Calculations on a C atom (bonded to 3 H and Si; one of 3 alike) of intact adsorbed SiMe3(OMe) on bare W(110) surface (surface coverage 0.88 nm⁻²) with RPBE ΔSCF on r2SCAN+rVV10 geometries (remark: not checked against measurements; the hole is probably overscreened in this small cell; a charge-transfer final state, so the main line may lie higher) yield a core-level C 1s binding-energy shift (relative to C bonded to 3 H and Si in gaseous SiMe3(OMe), after adding the adsorbate-free surface's work function) of 0.14 eV.
With HSE06-D3//r2SCAN+rVV10, we obtain for MgCp2 adsorbed on α-cristobalite SiO2(101) with 2.4 OSiMe3 and 2.4 OH per nm² (molecular adsorbate, areal density 0.61 nm⁻²) (remark: not checked against measurements; one of several forms of this termination) an adsorbate binding energy Eb (more negative = stronger binding) of -0.51 eV.
With PBEsol on r2SCAN geometries, we obtain for the anti-phase boundary on the (112) plane in AlN (F-43m, #216) (translation state displaced in-plane from the ideal structure, arithmetic mean of two crystallographically distinct boundaries) (remark: not checked against measurements; the two boundaries charge each other, so it depends on their spacing) a fault energy per unit area of 5962 mJ/m².
Calculations on the reaction AlMe2(OiPr) → C5H12AlO* + H* (by C-H scission; AlMe2(OiPr) = isopropoxodimethylaluminium) on pristine Co(0001) (in-plane cell area 0.84 nm², pressure of the gas 10 Pa) with transition-state theory on rev-vdW-DF2//r2SCAN+rVV10 (remark: this method missed its lab check on sticking probabilities; with estimated vibrations) yield an Ea(from adsorbed state, 250 °C) in the Arrhenius rate law of 0.19 eV, a log k (base 10, k in s⁻¹) for the surface reaction from the adsorbed state at 250 °C of 10.3, a log10 of the back-reaction rate constant in s⁻¹ at 250 °C of 4.1 and a lg of the reactive collision probability at the surface at 250 °C of 0.0.
Calculations on aluminum impurity at the (11-21)[1-100] symmetric tilt boundary in hexagonal close-packed ruthenium (Γ = 1/0.84 atoms/nm²) with r²SCAN (remark: only its sign was checked against measurements; the host has moments that may be an artifact) yield a Rice-Wang change in work of separation per solute atom, solute at its most stable site on either fracture surface (negative if embrittling) of -0.81 eV and a change in work of separation per unit area (solute at its most stable site on either fracture surface) of -0.15 J m-2.
With HSE06, we obtain for ZrTi2Ga4 (I4/mmm, #139) (r2SCAN-relaxed structure) a ballistic conductance per unit area across the (001) plane of 0.740 ×10¹⁵ S/m², a ballistic conductance per unit area across the (100) plane of 0.446 ×10¹⁵ S/m², a ballistic conductance per unit area across the (110) plane of 0.422 ×10¹⁵ S/m², a ballistic conductance per unit area across the (101) plane of 0.616 ×10¹⁵ S/m² and a ballistic conductance per unit area across the (111) plane of 0.570 ×10¹⁵ S/m².
With r2SCAN+rVV10, we obtain for an La_Zr–V_O pair at the 180° domain wall lying in the (010) plane of the polar o-phase (Pca2₁) of ZrO2 (same tetragonal distortion in both domains, no polar-layer offset, q = +1, complex at nonpolar parent coordinates (0, 0, 0) and (-0.25, -0.25, 0.25), 3-coordinate O site, 54 Å² of DW per complex, DW motion without O leaving its cation tetrahedron) (remark: not checked against measurements) an Eb of the pristine domain wall (same wall area) of 0.096 eV.
Calculations on a Si atom (bonded to 2 Cl, and to 2 Ni of the surface) of intact adsorbed SiCl2 on clean NiAl(110) (surface coverage 1.08 nm⁻²) with RPBE ΔSCF on r2SCAN+rVV10 geometries (remark: its lab check passed, but had no case like this) yield a Si 2p3/2 core-level binding energy (CLBE, Fermi-level reference, aligned to one measured peak) of 100.50 eV.
With HSE06, we obtain for interstitial O near the interface of amorphous Al2O3 on amorphous InGa3Zn2O8 (1.6 Å into the amorphous InGa3Zn2O8 from interface 2, bonded to 1 O at charge +2, bonded to 2 Ga + 1 Zn at charge -2) (remark: one site in one model; this method missed its lab check) an isotropic part of the 17O hyperfine tensor at the atom with the largest spin, charge state -1 of -49.0 MHz.
With scalar-relativistic ωB97M-V, we obtain for a two-atom system of uncharged He and Y in free space (lowest-lying state found, central collision (b = 0), energy in the centre-of-mass frame) (remark: not checked against measurements) a r_min(E = 1000 eV) of 0.2526 Å and a r_min(E = 3000 eV) of 0.143 Å.
Calculations on the gas-phase dissociation B2Br4⁺ → BBr2BBr + Br⁺ (parent molecule: diboron tetrabromide) with ωB97M-V//ωB97X-D3(BJ) (remark: not checked against measurements) yield a dissociation energy D_0 of 5.99 eV.
Calculations on the reaction CHCHO* → CCHO* + H* on Mo(321) with rev-vdW-DF2 (remark: this method missed its lab check) yield an intrinsic activation energy of the surface step, from the adsorbed reactant of 0.37 eV.
Calculations on gaseous HfCp (name: (cyclopentadienyl)hafnium) with B2GP-PLYP-D3(BJ)//ωB97X-D3(BJ) (remark: not checked against measurements; spin-contaminated; more diffuse functions might bind the anion more) yield an adiabatic electron affinity EA_ad of 0.29 eV and a VDE of the anion of 0.26 eV.
Calculations on C15 Al2Ca (Fd-3m, #227) with LAK (remark: not checked against measurements) yield a ballistic conductance per unit area across the (001) plane of 0.649 ×10¹⁵ S/m², a ballistic conductance per unit area across the (110) plane of 0.642 ×10¹⁵ S/m², a ballistic conductance per unit area across the (111) plane of 0.598 ×10¹⁵ S/m² and an orientation-averaged ballistic conductance per unit area of 0.641 ×10¹⁵ S/m².
With RPBE//rev-vdW-DF2, we obtain for the reaction TaH3(Cp)* → TaH2(Cp)* + H* on Si-terminated TaSi2(10-12) (remark: this method puts whole depositions too far uphill; the surface itself rearranges) an energy change of the surface reaction, each species adsorbed on its own of -0.65 eV.
With r²SCAN, we obtain for an O atom (bonded to 1 In and 3 Zn; 3.45 Å from the defect) at an O vacancy (charge +2; the missing O was bonded to 1 In and 3 Zn; nearest metals In at 2.3 Å, Zn at 2.4 Å, Zn at 2.5 Å, Zn at 2.7 Å and Zn at 3.3 Å) in amorphous In-Zn-O with In:Zn = 1:2 (remark: not checked against measurements; a learned potential made the glass; without the cell's charged background, about 0.2 eV higher per unit of positive charge; with the core hole its sign may differ) an initial-state O 1s core-level binding energy shift relative to the O average in the defect-free film of 0.49 eV and a change in the atom's initial-state O 1s binding energy on introducing the defect of 0.00 eV.
With r²SCAN, we obtain for an In atom (bonded to 5 O; 2.69 Å from the defect) at interstitial H (charge +1; as a hydroxyl; nearest metals Zn at 2.2 Å, Ga at 2.4 Å, Zn at 2.6 Å, Zn at 2.7 Å and In at 2.7 Å) in a-InGaZnO4 obtained at a quenching rate of 270 K ps⁻¹ (remark: such values missed their lab check, which had only other elements; a learned potential made the glass) a ¹¹⁵In C_Q of 317 MHz and a quadrupole asymmetry parameter η of 0.59.
With PBEsol, we obtain for a B(Si) center in 3C-SiC (F-43m, #216) (charge state -1) an onsite force constant Φii of the boron atom along any direction of 16.0 eV/Å².
Calculations on a Mn(Ga) center in wurtzite GaN (charge 0, spin 2, about C3v symmetry, nucleus: Ga with 4 N at 1.93 to 1.96 Å, 3.19 Å from the atom with the most spin, mean of 6 alike) with DD-PBE0 on HSE06 geometries (remark: the isotropic part lacks core polarization) yield an A_iso(⁶⁹Ga) of 13.8 MHz and an anisotropic part (A∥ − a_iso)/2 of the ⁶⁹Ga hyperfine interaction of 0.92 MHz.
With optB88-vdW//rev-vdW-DF2, we obtain for the reaction BHOCH(CH2N(CH3)2)(CH3)* → dmap* + BH* on Cu(111) (dmap: 1-dimethylamino-2-propoxide) (remark: not checked against measurements) an energy change of the surface reaction, each species adsorbed on its own of 1.08 eV.
Calculations on Au3Cd5 (I4/mcm, #140) (r2SCAN-relaxed structure) with r²SCAN yield a vF (Fermi-surface average) of 12.7 ×10⁵ m/s.
Calculations on an I atom (in I3Ti; bonded to Ti, and to 2 Ru of the surface; one of 2 alike) of reacted TiI4 (split into I3Ti (on Al and Ru) and I (on Al and Ru)) on clean RuAl(110) (surface coverage 1.00 nm⁻²) with r2SCAN on r2SCAN+rVV10 geometries (remark: other products may be lower) yield a Q_Bader of I (ground state) of -0.42 e, a final-state Bader charge of I, including the core-hole charge of -0.03 e and a ΔN_Bader of the adsorbate (core-hole state minus ground state, overestimates charge transfer) of 0.76.
Calculations on the aqueous cleavage of the Si-O bond of SiF3-OSO2OH (a cluster model of SiO2 in sulfuric acid) by HF2⁻ (associative attack at 1 molar etchant, with 3 more water molecules included explicitly) with PBE0-D3(BJ)/SMD//B3LYP-D4 (remark: this method missed its lab check) yield an effective activation Gibbs energy at 25 °C (maximum rise above the lowest preceding minimum, reactants included) of 23.0 kJ/mol and a log10 of the per-bond transition state theory rate in s⁻¹ at 25 °C in 1 M etchant of 8.8.
Calculations on the reaction Si-Si + H2O → Si-OH + H-Si of one molecule with one Si-Si bond in Si52N56H16 model of Si-rich a-SiN:H with 13% hydrogen content (at one 2.37 Å bond picked for a low product, with the attacked Si bonded to 3 N and 1 Si, and the leaving Si to 3 N and 1 Si at angles of 98°, 98° and 117° to the bond, in the product) with r2SCAN+rVV10 (remark: the glass is a bond-switching model) yield an internuclear distance r(Si–Si), attacked atom to leaving atom of 4.25 Å, a r(Si_attacked–O_molecule) of 1.64 Å, an O(molecule)–H(transferred) distance of 5.67 Å and a distance between the leaving Si and the transferred H of 1.47 Å.
With PBEsol ΔSCF on r2SCAN+rVV10 geometries, we obtain for a C atom (bonded to H, 2 C and Pd; C-C 1.42 Å, C-Pd 2.06 Å) of gaseous (allyl)(cyclopentadienyl)palladium (PdCp(allyl)) (isolated molecule) (remark: its lab check passed, but lacked some of these elements) a C 1s binding energy (referenced to the vacuum level, calibrated to one measured line) of 290.80 eV and a C 1s CLS relative to C coordinated to 4 H in an isolated CH4 molecule of -0.04 eV.
Calculations on the aqueous cleavage of the Si-N bond of SiF2-NH in the ring SiF2NH(SiH2NH)2 (a cluster model of silicon nitride) by F⁻ (associative attack at 1 molar etchant, with 3 more water molecules included explicitly) with ωB97M-V/SMD//B3LYP-D4 (remark: this method missed its lab check) yield an electronic energy of the pre-reaction complex with respect to the separated reactants of -34.9 kJ/mol, a ΔE_elec of TS1 (Si–O formation, H transfer) vs. separated reactants of -6.1 kJ/mol, an electronic energy of adduct IM1 with respect to the separated reactants of -47.9 kJ/mol, a ΔE_elec of transition state TS2 (2-fold H transfer) vs. separated reactants of -11.8 kJ/mol, an electronic energy of the adduct intermediate IM2 with respect to the separated reactants of -71.3 kJ/mol and an electronic energy of TS3 (Si–F bond formation) relative to separated reactants of -35.9 kJ/mol.
With RPBE//r2SCAN+rVV10, we obtain for the reaction Cl(g) → Cl(surface) on Cl-covered Ag(111) at a coverage of 4.6 Cl atoms/nm², starting from the clean surface (0.86 nm² surface cell) (remark: r2SCAN+rVV10 missed its lab check) an average reaction energy from zero to this coverage of -2.54 eV.
Calculations on the gas-phase ion-pair formation e⁻ + Nb(SH)3 → Nb(SH)2⁺ + SH⁻ + e⁻ with PBE0-D3(BJ)//ωB97X-D3(BJ) (remark: not checked against measurements; the neutral has a lower form) yield a 0 K thermochemical limit for the reaction of 8.64 eV.
Calculations on the reaction C6H5S* + H2 → PhSH + H* at a full inhibitor layer of benzenethiol (bound by PhSH + OH* → C6H5S* + H2O; 2.7 per nm²) on amorphous Al2O3 surface bearing 7.2 OH groups per nm² (1.11 nm² supercell) with optB88-vdW//r2SCAN+rVV10 (remark: r2SCAN+rVV10 missed its lab check on layers' densities and losses; one patch of a glass that a learned potential made; the reference surface relaxed to a lower form; the slab has a lower form) yield an energy change of reaction from isolated reactants to adsorbed products of 0.81 eV, a reaction energy from the separated reactants to the separated products of 1.93 eV and an energy required to desorb the gaseous product of 1.12 eV.
With r2SCAN+rVV10, we obtain for O-deficient, Sc-doped monoclinic Hf0.5Zr0.5O2 (P21/c), 12.5% of cation sites holding Sc and 3.12% of O sites empty for charge neutrality (Hf14Zr14Sc4O62 SQS supercell, one configuration, matched to the polar phase's (001) plane at +2% biaxial strain, own lowest-energy orientation) a Sc effective coordination number of 6.1, a mean bond length at Sc sites of 2.120 Å, a Hf effective coordination number of 6.5, a mean bond length at Hf sites of 2.118 Å, a Zr effective coordination number of 6.5 and a mean bond length at Zr sites of 2.134 Å.
Calculations on polar orthorhombic (Pca21) ZrO2 with Ge on 6.25% of the cation sites (clamped to the polar phase's (001) plane at -2% biaxial strain, in its own lowest orientation, one quasi-random Zr30Ge2O64 cell) with r2SCAN+rVV10 yield a V per cation of 34.00 Å^3 and a mean of the two in-plane normal stresses (positive in tension) of 1.2 GPa.
Calculations on gaseous tBuOH (name: tert-butanol) with B2GP-PLYP-D3(BJ)//ωB97X-D3(BJ) yield an ionisation energy (vertical) of 10.33 eV and an adiabatic ionisation energy of 9.62 eV.